First-principles data

[AM05] HfSr3F10 [Pmmm, orthorhombic] (remark: doubtful): hole effective mass (harmonic mean over directions) = 2.748 m_0
[SCAN] GeSiO4 [P-3m1, trigonal]: hole effective mass (harmonic mean over directions) = 1.940 m_0
[PBEsol] ZnGaInO4 [R3m, rhombohedral], uniaxially strained by -4.5% along [0001]: hole effective mass (harmonic mean over directions) = 1.984 m_0, strain energy E_s = 13.26 meV/atom, longitudinal stress in uniaxial tension (+) or compression (−) = -7.654 GPa
[LDA] ZrSi2C3 [P3m1, trigonal] (remark: doubtful): hole effective mass (harmonic mean over directions) = 2.127 m_0
[PBE] low quartz (SiO2), uniaxially strained by +2% along [11-20] (remark: doubtful): hole effective mass (harmonic mean over directions) = 3.443 m_0
[PBE] Ga3AlP3As [Cm], +1.5% biaxial strain in the (001) plane: hole effective mass (harmonic mean over directions) = 0.194 m_0, strain energy E_s = 4.054 meV/atom, avg. in-plane stress (+ = tension) = 2.074 GPa
[LDA] TaAlSn2O6 [P4/mmm, tetragonal]: hole effective mass (harmonic mean over directions) = 0.320 m_0
[LAK] Mg3CdZn2O6 [Cm], +2% biaxial strain in the (001) plane, other dimensions held (remark: doubtful): hole effective mass (harmonic mean over directions) = 1.106 m_0
[PBE] AlGa2InO6 [Cm, monoclinic], uniaxially strained by -2% along [100]: hole effective mass (harmonic mean over directions) = 2.872 m_0, strain energy E_s = 2.042 meV/atom, longitudinal stress in uniaxial tension (+) or compression (−) = -2.634 GPa
[PBEsol] Zn4S3Se [P3m1, trigonal], uniaxially strained by -2% along [11-20]: hole effective mass (harmonic mean over directions) = 0.365 m_0, strain energy E_s = 2.429 meV/atom, longitudinal stress in uniaxial tension (+) or compression (−) = -1.850 GPa
[WC] Cd2RbCsF6 [Fm-3m, cubic], uniaxially strained by +2% along [111] (remark: doubtful): hole effective mass (harmonic mean over directions) = 0.972 m_0
[PBEsol] Ge3Si3N8 [C2], -1% biaxial strain in the (100) plane (remark: doubtful): hole effective mass (harmonic mean over directions) = 1.335 m_0
[PBEsol] BAlN2 [P-4m2], -1.5% biaxial strain in the (001) plane, other dimensions held (remark: doubtful): hole effective mass (harmonic mean over directions) = 0.723 m_0
[TPSS] Ga3InP4 [P3m1, trigonal]: hole effective mass (harmonic mean over directions) = 0.269 m_0
[LDA] Al3ScO6 [Cm, monoclinic], with the lattice vectors of GaAl3O6: hole effective mass (harmonic mean over directions) = 0.811 m_0
[PBEsol] K5Cl3Br2 [R-3m, rhombohedral]: hole effective mass (harmonic mean over directions) = 1.832 m_0
[PBEsol] AlScN2 [Cm, monoclinic], -1.5% equibiaxial strain in (010): hole effective mass (harmonic mean over directions) = 2.788 m_0
[PBEsol] InScN2 [P3m1], +2% uniaxial strain along [1-100] (remark: doubtful): hole effective mass (harmonic mean over directions) = 0.610 m_0
[PBEsol] VLiF3 [R-3, rhombohedral], +1% biaxial (0001) strain at constant perpendicular cell length (remark: doubtful): hole effective mass (harmonic mean over directions) = 6.232 m_0
[LDA] ZnPbS2 [P-6m2, hexagonal]: hole effective mass (harmonic mean over directions) = 1.262 m_0
[PBE] wurtzite BN, uniaxially strained by -3% along [0001]: hole effective mass (harmonic mean over directions) = 0.739 m_0, strain energy E_s = 18.04 meV/atom, longitudinal stress in uniaxial tension (+) or compression (−) = -33.14 GPa
[rev-vdW-DF2] Sn4S2SeTe [Pm, monoclinic], -0.5% equibiaxial strain in (100): hole effective mass (harmonic mean over directions) = 0.590 m_0, strain energy E_s = 0.220 meV/atom, avg. in-plane stress (+ = tension) = -0.234 GPa
[r2SCAN] YCl3 [P63/m, hexagonal], uniaxially strained by -0.8% along [0001] (remark: doubtful): hole effective mass (harmonic mean over directions) = 1.257 m_0
[PBE+D3] KNaH2Te2 [Pm], +2.4% uniaxial strain along [010]: hole effective mass (harmonic mean over directions) = 0.646 m_0
[PBEsol] Ta2NiO6 [P-1, triclinic], -1% equibiaxial strain in (001) (remark: doubtful): hole effective mass (harmonic mean over directions) = 4.348 m_0
[LDA] GaAl2In2Y3N8 [Cm, monoclinic], uniaxially strained by +2.4% along [100]: hole effective mass (harmonic mean over directions) = 1.142 m_0
[LDA] AlGa2N3 [P3m1, trigonal]: hole effective mass (harmonic mean over directions) = 0.482 m_0
[rev-vdW-DF2] AlInN2 [R3m, rhombohedral], with the lattice vectors of InGaN2: hole effective mass (harmonic mean over directions) = 0.231 m_0
[r²SCAN+rVV10] TaPb2LaO6 [Amm2, orthorhombic] (remark: doubtful): hole effective mass (harmonic mean over directions) = 0.887 m_0
[PBE] Ta2ScLuO8 [C2, monoclinic], -2% equibiaxial strain in (001): hole effective mass (harmonic mean over directions) = 1.975 m_0, strain energy E_s = 7.145 meV/atom, avg. in-plane stress (+ = tension) = -5.034 GPa
[SCAN] Zr2PbSrO6 [P4/mmm, tetragonal] (remark: doubtful): hole effective mass (harmonic mean over directions) = 1.502 m_0
[r2SCAN] Zr2Al2O7 [C2/m, monoclinic], at a pressure of 12 GPa: hole effective mass (harmonic mean over directions) = 1.583 m_0